Simulation summary

r2SCAN with a full core hole predicts that an O atom (neighbours Zn at 1.94 Å (which has 4 O), Zn at 1.95 Å (4 O), Zn at 2.01 Å (4 O), In at 2.11 Å (6 O)) in amorphous phase of InGaZnO4 (3 K/ps quench) (no defects, quench #7, broadening = 1 eV, energy calibrated to expt. ZnO peak) (remark: such values missed their lab check; a learned potential made the glass) has an onset of the O K-edge absorption (where the cross-section reaches 0.25 Mb) of 532.59 eV, a centroid of the O K-edge absorption (over 528 to 548 eV) of 538.61 eV, a peak energy of the O K-edge absorption (1st of 2 peaks) of 535.8 eV and a peak energy of the O K-edge absorption (2nd of 2 peaks) of 539.5 eV.

LAK with a full core hole on r2SCAN geometries predicts that an O atom (of a hydroxyl; neighbours Ga at 1.85 Å (which has 4 O), Zn at 1.97 Å (4 O); H at 0.984 Å; 0.98 Å from the defect) at interstitial H (charge +1; as a hydroxyl; nearest metals Ga at 2.4 Å, Zn at 2.5 Å, Ga at 2.6 Å, Zn at 3.1 Å and Zn at 3.1 Å) in amorphous oxide of Ga and Zn in the atomic ratio 1:1 (1 eV broadening, energies calibrated against the measured ZnO peak) (remark: such values missed their lab check; a learned potential made the glass; includes a lasting rearrangement of the glass) has an onset of the O K-edge absorption (where the cross-section reaches 0.25 Mb) of 533.81 eV, a centroid of the O K-edge absorption (over 528 to 548 eV) of 539.68 eV and a peak energy of the O K-edge absorption (the only peak) of 538.8 eV.

LAK with a full core hole on r2SCAN geometries gives an O atom (neighbours Ga at 2.00 Å (which has 5 O), In at 2.09 Å (5 O), In at 2.16 Å (6 O), In at 2.44 Å (7 O)) in amorphous oxide of In and Ga in the atomic ratio 2:1 (no defects, quench #2, broadening = 1 eV, energy calibrated to expt. ZnO peak) (remark: such values missed their lab check; a learned potential made the glass) an onset of the O K-edge absorption (where the cross-section reaches 0.25 Mb) of 531.60 eV, a centroid of the O K-edge absorption (over 528 to 548 eV) of 538.64 eV, a peak energy of the O K-edge absorption (1st of 3 peaks) of 533.8 eV, a peak energy of the O K-edge absorption (2nd of 3 peaks) of 539.8 eV and a peak energy of the O K-edge absorption (3rd of 3 peaks) of 545.3 eV.

LAK with a full core hole on r2SCAN geometries predicts that an O atom (neighbours Ga at 1.84 Å (which has 4 O), Ga at 1.85 Å (5 O), In at 2.24 Å (5 O)) in amorphous oxide of In and Ga in the atomic ratio 1:5 (no defects, quench #3, broadening = 1 eV, energy calibrated to expt. ZnO peak) (remark: such values missed their lab check; a learned potential made the glass) has an onset of the O K-edge absorption (where the cross-section reaches 0.25 Mb) of 532.11 eV, a centroid of the O K-edge absorption (over 528 to 548 eV) of 538.56 eV, a peak energy of the O K-edge absorption (1st of 5 peaks) of 533.9 eV, a peak energy of the O K-edge absorption (2nd of 5 peaks) of 535.9 eV, a peak energy of the O K-edge absorption (3rd of 5 peaks) of 538.1 eV and a peak energy of the O K-edge absorption (4th of 5 peaks) of 540.1 eV.

r2SCAN with half a core hole gives an O atom (neighbours Ga at 1.82 Å (which has 4 O), Ga at 1.87 Å (4 O), Zn at 2.26 Å (5 O)) in amorphous oxide of Ga and Zn in the atomic ratio 5:1 (defect-free melt-quenched model 4, after rearrangement to a lower-energy configuration, 1 eV broadening, energies calibrated against the measured peak of ZnO) (remark: such values missed their lab check; a learned potential made the glass) an onset of the O K-edge absorption (where the cross-section reaches 0.25 Mb) of 532.37 eV, a centroid of the O K-edge absorption (over 528 to 548 eV) of 538.80 eV, a peak energy of the O K-edge absorption (1st of 3 peaks) of 535.0 eV, a peak energy of the O K-edge absorption (2nd of 3 peaks) of 537.4 eV and a peak energy of the O K-edge absorption (3rd of 3 peaks) of 545.9 eV.

LAK with a full core hole on r2SCAN geometries predicts that an O atom (neighbours Ga at 1.90 Å (which has 5 O), Zn at 1.99 Å (4 O), Zn at 2.01 Å (4 O), Zn at 2.03 Å (4 O)) in amorphous oxide of Ga and Zn in the atomic ratio 2:1 (no defects, quench #6, broadening = 1 eV, energy calibrated to expt. ZnO peak) (remark: such values missed their lab check; a learned potential made the glass) has an onset of the O K-edge absorption (where the cross-section reaches 0.25 Mb) of 532.36 eV, a centroid of the O K-edge absorption (over 528 to 548 eV) of 538.88 eV, a peak energy of the O K-edge absorption (1st of 3 peaks) of 534.2 eV, a peak energy of the O K-edge absorption (2nd of 3 peaks) of 537.8 eV and a peak energy of the O K-edge absorption (3rd of 3 peaks) of 542.1 eV.